Calculated properties

Formula & Space group & Case & Functional & Remark & Result \\
\hline
Sr$_2$YNbO$_6$ & P2$_1$/c, #14 & - & r2SCAN meta-GGA & - & temperature coefficient of the band gap at 300 K -0.62 meV/K; zero-point renormalisation (ZPR) of E$_g$ -602 meV; band gap renormalization at 300 K -703 meV; E$_g$(300 K) − E$_g$(0 K) -101 meV; isotropic average of the electronic dielectric tensor 4.20 \\
weberite-type Y$_3$TaO$_7$ & C222$_1$, #20 & electrons & HSE06 + SOC & - & S at carrier concentration 1e+18 cm⁻³ and T = 300 K -573 uV/K; S at carrier concentration 1e+19 cm⁻³ and T = 300 K -377 uV/K; S at carrier concentration 1e+20 cm⁻³ and T = 300 K -199 uV/K; S at carrier concentration 1e+21 cm⁻³ and T = 300 K -69 uV/K \\
YNiGe2 & Cmcm & - & r2SCAN meta-GGA & - & energy of the highest-frequency phonon mode 36 meV \\
La(CN$_2$)F & Cmcm, #63 & holes & r2SCAN + SOC & - & S at carrier concentration 1e+18 cm⁻³ and T = 600 K 588 uV/K; S at carrier concentration 1e+19 cm⁻³ and T = 600 K 391 uV/K; S at carrier concentration 1e+20 cm⁻³ and T = 600 K 202 uV/K; S at carrier concentration 1e+21 cm⁻³ and T = 600 K 68 uV/K \\
Ba$_2$MgAsP & Cmc2$_1$, #36 & - & r2SCAN and r2SCAN+rVV10 & - & maximum polar LO phonon wavenumber 319 cm-1 \\
MgMn$_2$F$_6$ & R$\bar{3}$, #148 & at 300 kelvin & r2SCAN+U & - & κ$_L$,a 2.5 W m-1 K-1; lattice thermal conductivity κ$_l$ in the b direction 2.5 W m-1 K-1; lattice part of the thermal conductivity along c 4.2 W m-1 K-1 \\
ZnSnSbP & Cc, #9 & - & r2SCAN + SOC & The undoped crystal's own electrons and holes change the coefficient by 10 μV/K or more up to 10¹⁸ per cm³ at 600 K and up to 10¹⁹ at 900 K, and the second set's often at heavier doping and lower temperature too. Those values hang on the gap, and on giving electrons and holes the same relaxation time. r2SCAN usually makes a gap too narrow. HSE06 gives these bands a gap of 0.91 eV & n$_i$ at 300 K 7.6e+13 per cm³; n$_i$ at 600 K 6.9e+16 per cm³; n$_i$ at 900 K 1.1e+18 per cm³ \\
SrCaZnAs$_2$ & Cmc2$_1$, #36 & holes & r2SCAN + SOC & The undoped crystal's own electrons and holes change the coefficient by 10 μV/K or more up to 10¹⁸ per cm³ at 900 K, and the second set's often at heavier doping and lower temperature too. Those values hang on the gap, and on giving electrons and holes the same relaxation time. r2SCAN usually makes a gap too narrow. HSE06 gives these bands a gap of 1.24 eV & S at carrier concentration 1e+18 cm⁻³ and T = 900 K 577 uV/K; S at carrier concentration 1e+19 cm⁻³ and T = 900 K 412 uV/K; S at carrier concentration 1e+20 cm⁻³ and T = 900 K 229 uV/K; S at carrier concentration 1e+21 cm⁻³ and T = 900 K 96 uV/K \\
Y2Ge2O7 & P43212 & - & r2SCAN meta-GGA & - & static k value 11 \\
Cu$_2$ZrTe$_2$Se & C2/m, #12 & - & r2SCAN + SOC & The undoped crystal's own electrons and holes change the coefficient by 10 μV/K or more up to 10¹⁸ per cm³ at 300 K, up to 10¹⁹ at 600 K and up to 10²⁰ at 900 K, and the second set's often at heavier doping and lower temperature too. Those values hang on the gap, and on giving electrons and holes the same relaxation time. r2SCAN usually makes a gap too narrow. HSE06 gives these bands a gap of 0.60 eV & n$_i$ at 300 K 1.7e+17 per cm³; n$_i$ at 600 K 5.1e+18 per cm³; n$_i$ at 900 K 2.2e+19 per cm³ \\
SrAgP & P63/mmc & - & r2SCAN meta-GGA & - & isotropic average of the electronic dielectric tensor 11.04 \\
IrSbS & Pca2$_1$, #29 & - & r2SCAN meta-GGA & - & refractive index for polarisation parallel to the a-axis 3.779; index of refraction for b-polarized light 3.776; refractive index for polarisation parallel to the c-axis 3.797 \\
La4Cu6MnS10 & P-1 & at 300 K & r2SCAN meta-GGA & - & lattice heat conductivity 0.83 W m-1 K-1; isotopically pure lattice thermal conductivity 0.84 W m-1 K-1; polycrystalline lattice thermal conductivity (100 nm grain size) 0.73 W m-1 K-1; lattice contribution to the thermal diffusivity 0.42 mm²/s; constant-volume heat capacity 2.00 MJ/(m³ K); specific-heat-weighted anharmonic phonon linewidth in percent of frequency 7.8 \\
BeB$_2$C$_2$ & Pmmn, #59 & at 600 kelvin & r2SCAN meta-GGA & - & frequency at which the normalised accumulated lattice thermal conductivity reaches 50% 235 cm-1; frequency at which the normalised accumulated lattice thermal conductivity reaches 90% 639 cm-1 \\
Mn$_4$SiO$_4$(TeO$_3$)Cl$_2$ & P2$_1$/m, #11 & - & r2SCAN+U+rVV10 and HSE06 & - & static k value 12 \\
NiAu2GaO6 & C2/c & - & r2SCAN+U & - & mean on-site force constant Φ$_{ii}$ of Ni 379 N/m; mean on-site force constant Φ$_{ii}$ of Au 458 N/m; mean on-site force constant Φ$_{ii}$ of Ga 198 N/m; mean on-site force constant Φ$_{ii}$ of O 253 N/m \\